r²SCAN gives Pt8Zn2Si (C2/m) an optical reflectivity R at 450 nm of 57 %, an optical reflectivity R at 550 nm of 61 %, an optical reflectivity R at 633 nm of 62 % and an optical reflectivity R at 650 nm of 62 %. r²SCAN+U predicts that Rb3La2PuO6 (C2/m) has a magnitude of the Pu spin magnetic moment with spin-orbit coupling of 4.26 μ_B. r²SCAN predicts that MgZn4Ga5 (C2/m) has a DOS at EF of 0.24 per eV per atom. r²SCAN predicts that Ca5Zn4In (P4/mmm) has a shear elastic modulus of 24.8 GPa, an elastic modulus of 60.9 GPa, a Poisson's ratio ν of 0.23, a ρ_calc of 3.81 g/cc, an inverse volume compressibility of 37.0 GPa and a universal elastic anisotropy index of 1.1.